Calculated properties

* LuPdAs (P31m, no. 157), neutral antisite Pd on the Lu sublattice, 27 atoms per supercell: r²SCAN calculated HOMO-LUMO gap 0.000 eV
* GeSb4Se4 (P-3m1, no. 164), Al substituting for Ge, doped with 25% aluminum: GGA-PBEsol calculated HOMO-LUMO gap 0.000 eV
* CaAuP (P6_3/mmc, no. 194): HSE calculated HOMO-LUMO gap 0.068 eV
* MnIn2GeO6 (R3, no. 146), Cu substituting for Mn, 1 in every 4 substituted: HSE calculated HOMO-LUMO gap 1.089 eV, total spin moment ms of the cell 16 μB, largest on-site spin moment 4.561 μB
* BaCuAsS4 (I-4, no. 82), neutral vacant As site, 28 atoms per supercell: M11 calculated HOMO-LUMO gap 5.291 eV, total spin moment ms of the cell 1 μB, largest on-site spin moment 0.585 μB
* NaAgV2O4F4 (P2/c, no. 13), Hf substituting for vanadium, 1 in every 8 substituted: PBE0 calculated HOMO-LUMO gap 2.100 eV, total spin moment ms of the cell 1 μB, largest on-site spin moment 0.380 μB
* Sc2Cu2Hf2AsS7 (P2_1/m, no. 11), intermediate pair: GGA-PBEsol calculated HOMO-LUMO gap 0.000 eV
* Rb5SrK2Zn4Ge4 (P1, no. 1), intermediate pair: HSE calculated HOMO-LUMO gap 0.000 eV
* TiRuO3 (R-3, no. 148): DFT-LDA calculated HOMO-LUMO gap 0.069 eV
* In5Al2As7 (I-4m2), Pb substituting for In (site 1 of 3), 1 in 10: GGA-PBEsol calculated HOMO-LUMO gap 0.000 eV
* Hf3Ti2S4Se6, Ga substituting for Ti (next to 1 S and 5 Se) in a sheet, 1 in every 4 substituted: GGA-PBEsol calculated HOMO-LUMO gap 0.000 eV, calculated widest gap in the density of states around EF 0.349 eV
* ferroelectric LiNbO3 (R3c), Ni substituting for Li, 1 in 8: r2SCAN0 calculated HOMO-LUMO gap 0.000 eV, total spin moment ms of the cell 1 μB, largest on-site spin moment 1.732 μB
* In2Al4N5As (P3m1), Cd substituting for In (site 1 of 2), 1 in 6: GGA-PBEsol calculated HOMO-LUMO gap 0.000 eV
* GaAs, Sb substituting for Ga, doped with 3.7% antimony: r²SCAN calculated HOMO-LUMO gap 0.000 eV
* TaFe2Al (P4/mmm, no. 123), Sn substituting for Al, 1 in every 8 substituted: HSE calculated HOMO-LUMO gap 0.000 eV
* Ga5AlP3As3 (P3m1, no. 156), neutral vacant As site (site 1 of 3), 36 atoms per supercell: DSH calculated HOMO-LUMO gap 0.000 eV, largest on-site spin moment 0.125 μB